Relaxed structures from a DFT study of the reaction O-H* + ZrBr4 → O-ZrBr3* + HBr (first ligand exchange) on hydroxylated monoclinic HfO2(-111), with 2.3 terminal OH and 2.3 bridging OH per nm²

They can include metastable forms, forms that only their symmetry keeps from distorting, and reference structures, such as a clean host or a free molecule. Many lattices were held, and may come from another functional. Learned potentials proposed many of the starting structures, and made any amorphous part.

A slab (3 Br, 11 H, 36 Hf, 78 O and 1 Zr atoms), relaxed in r2SCAN+rVV10 with the first 45 atoms held:
129
Lattice="11.8704 0 0 -4.9449 11.0328 0 0 0 27.5" pbc="T T F"
H 5.751 0.775 6.004
H 0.148 4.439 6
H 6.411 8.122 6.001
O 6.536 0.742 6.556
O 0.933 4.409 6.553
O 7.196 8.091 6.554
H 7.313 2.317 6.789
H 1.708 5.995 6.787
H -3.897 9.674 6.787
O 7.827 3.063 7.194
O 2.221 6.74 7.193
O -3.384 10.418 7.194
O 10.59 0.437 7.717
O 4.985 4.115 7.717
O -0.62 7.793 7.717
O 4.18 0.523 7.891
O -1.425 4.201 7.891
O 4.84 7.878 7.891
O 1.743 1.992 8.309
Hf 9.5 2.307 8.263
O 8.008 5.67 8.308
Hf 3.895 5.984 8.263
O 2.403 9.348 8.307
Hf -1.71 9.662 8.263
Hf 6.26 0.164 8.485
O 8.253 0.694 8.528
Hf 3.756 2.563 8.468
Hf 0.655 3.841 8.484
O 2.648 4.372 8.528
Hf -1.849 6.241 8.467
Hf 6.92 7.519 8.484
O -2.957 8.05 8.527
Hf 4.416 9.918 8.467
Hf 0.508 0.409 8.787
Hf 6.774 4.087 8.787
Hf 1.168 7.764 8.787
O 5.817 2.115 9.188
O 0.213 5.793 9.187
O 6.478 9.47 9.187
O -0.555 2.245 9.378
O 5.71 5.923 9.378
O 0.105 9.6 9.378
O 8.502 3.201 9.728
O 2.897 6.879 9.728
O -2.708 10.556 9.728
O 3.71 2.776 10.446
O -1.896 6.46 10.428
O 4.355 10.132 10.433
O 6.609 0.16 10.796
O 1.023 3.829 10.793
O 7.27 7.505 10.769
O 0.201 0.301 10.936
O 6.469 3.968 10.944
O 0.871 7.666 10.941
Hf 5.482 1.988 11.314
Hf -0.104 5.658 11.289
Hf 6.148 9.331 11.287
Hf -0.266 2.29 11.532
Hf 6 5.956 11.539
O 4.217 0.409 11.607
O -1.388 4.097 11.564
O 4.881 7.766 11.595
Hf 0.389 9.65 11.573
O 9.62 1.689 11.688
Hf 8.513 3.502 11.743
O 4.028 5.35 11.7
Hf 2.906 7.169 11.744
O -1.575 9.042 11.704
Hf -2.705 10.846 11.747
Hf 8.359 0.122 11.987
Hf 2.772 3.784 12.017
Hf -2.852 7.473 11.97
O 1.769 1.79 12.347
O 8.034 5.48 12.325
O 2.427 9.16 12.351
O 7.231 1.944 12.541
O 1.636 5.641 12.499
O -3.979 9.297 12.479
O -1.057 6.677 12.829
O 5.189 10.352 12.835
O 4.555 2.921 12.922
O -0.252 2.623 13.541
O 5.998 6.245 13.557
O 0.433 9.996 13.632
O 8.843 3.567 13.894
O 3.193 7.235 13.903
O -2.439 10.843 13.91
O 2.422 3.704 14.087
O -3.19 7.321 14.057
O 3.072 11.02 14.115
Hf 1.438 1.698 14.475
Hf 7.734 5.377 14.483
Hf 2.163 9.047 14.475
O 0.004 5.098 14.731
O 6.257 8.745 14.695
Hf 7.698 1.978 14.761
O 6.512 3.761 14.83
Hf 1.986 5.635 14.798
Hf -1.119 6.882 14.79
Hf -3.64 9.262 14.789
Hf 5.165 10.565 14.798
Hf 4.483 3.29 14.922
O 0.241 0.089 14.975
Hf -1.235 3.506 15.04
Hf 5.014 7.165 15.027
O 0.909 7.492 15.029
Hf -0.738 10.793 15.088
O 9.739 1.565 15.225
O 5.684 1.326 15.286
O -1.538 8.876 15.301
O 3.255 1.68 15.363
O 4.056 5.295 15.356
O -2.337 5.346 15.558
O 3.938 9.009 15.564
O 0.428 2.727 16.075
O 6.68 6.381 16.07
O 1.188 10.053 16.232
H 0.952 3.47 16.487
H 7.205 7.107 16.509
O 1.72 5.011 16.71
O 7.965 8.658 16.696
O 7.709 1.901 16.788
H 0.999 9.366 16.89
H 2.483 4.927 17.292
H -3.187 8.758 17.33
Zr 6.177 1.025 17.399
Br 4.88 3.299 17.821
Br -1.354 10.86 17.769
Br 2.11 10.809 19.43

A slab (3 Br, 11 H, 36 Hf, 78 O and 1 Zr atoms), relaxed in r2SCAN+rVV10 with the first 45 atoms held:
129
Lattice="11.8704 0 0 -4.9449 11.0328 0 0 0 27.5" pbc="T T F"
H 5.751 0.775 6.004
H 0.148 4.439 6
H 6.411 8.122 6.001
O 6.536 0.742 6.556
O 0.933 4.409 6.553
O 7.196 8.091 6.554
H 7.313 2.317 6.789
H 1.708 5.995 6.787
H -3.897 9.674 6.787
O 7.827 3.063 7.194
O 2.221 6.74 7.193
O -3.384 10.418 7.194
O 10.59 0.437 7.717
O 4.985 4.115 7.717
O -0.62 7.793 7.717
O 4.18 0.523 7.891
O -1.425 4.201 7.891
O 4.84 7.878 7.891
O 1.743 1.992 8.309
Hf 9.5 2.307 8.263
O 8.008 5.67 8.308
Hf 3.895 5.984 8.263
O 2.403 9.348 8.307
Hf -1.71 9.662 8.263
Hf 6.26 0.164 8.485
O 8.253 0.694 8.528
Hf 3.756 2.563 8.468
Hf 0.655 3.841 8.484
O 2.648 4.372 8.528
Hf -1.849 6.241 8.467
Hf 6.92 7.519 8.484
O -2.957 8.05 8.527
Hf 4.416 9.918 8.467
Hf 0.508 0.409 8.787
Hf 6.774 4.087 8.787
Hf 1.168 7.764 8.787
O 5.817 2.115 9.188
O 0.213 5.793 9.187
O 6.478 9.47 9.187
O -0.555 2.245 9.378
O 5.71 5.923 9.378
O 0.105 9.6 9.378
O 8.502 3.201 9.728
O 2.897 6.879 9.728
O -2.708 10.556 9.728
O 3.704 2.768 10.438
O -1.908 6.445 10.432
O 4.359 10.114 10.434
O 6.613 0.163 10.79
O 1.005 3.825 10.785
O 7.27 7.504 10.782
O 0.204 0.298 10.936
O 6.473 3.969 10.942
O 0.863 7.657 10.938
Hf 5.486 1.981 11.294
Hf -0.113 5.66 11.291
Hf 6.156 9.33 11.292
Hf -0.272 2.277 11.539
Hf 5.996 5.955 11.547
O 4.22 0.417 11.604
O -1.384 4.091 11.609
O 4.889 7.766 11.624
Hf 0.386 9.641 11.562
O 9.611 1.685 11.671
Hf 8.512 3.502 11.748
O 4.022 5.356 11.672
Hf 2.906 7.169 11.749
O -1.585 9.041 11.685
Hf -2.698 10.85 11.756
Hf 8.363 0.11 11.976
Hf 2.753 3.797 11.986
Hf -2.852 7.472 11.983
O 1.764 1.796 12.349
O 8.028 5.475 12.348
O 2.426 9.151 12.34
O 7.227 1.949 12.548
O 1.633 5.631 12.489
O -3.971 9.306 12.5
O -1.065 6.683 12.832
O 5.213 10.368 12.833
O 4.559 2.997 12.858
O -0.298 2.523 13.566
O 5.975 6.186 13.583
O 0.388 9.939 13.588
O 8.789 3.528 13.904
O 3.197 7.199 13.914
O -2.406 10.883 13.937
O 2.417 3.674 14.065
O -3.196 7.321 14.075
O 3.092 11.013 14.07
Hf 1.455 1.69 14.497
Hf 7.728 5.363 14.512
Hf 2.119 9.032 14.48
Hf 7.594 1.919 14.74
O -0.016 5.062 14.705
O 6.251 8.744 14.714
Hf 4.489 3.227 14.821
Hf 1.98 5.605 14.802
Hf -1.119 6.882 14.797
Hf -3.619 9.277 14.795
Hf 5.158 10.564 14.798
O 5.611 1.396 14.872
O 0.235 0.093 14.995
Hf -1.264 3.479 15.027
Hf 5 7.151 15.042
O 0.895 7.437 14.967
O 6.532 3.748 15.052
Hf -0.632 10.826 15.112
O -1.548 8.892 15.345
O 9.626 1.591 15.398
O 4.054 5.247 15.404
O 3.244 1.71 15.512
O 3.928 9.029 15.541
O -2.345 5.329 15.564
O 1.131 10.016 16.048
O 0.402 2.719 16.08
O 6.684 6.399 16.089
H 0.919 3.467 16.494
H 7.2 7.146 16.502
O 1.662 5.004 16.712
O 7.965 8.695 16.713
O 7.466 1.159 16.828
H 2.394 5.027 17.336
H -3.15 8.708 17.309
H 8.107 1.594 17.409
Zr 1.561 10.645 17.869
Br -1.026 10.95 18.026
Br 2.552 8.453 18.637
Br 7.074 1.021 19.951
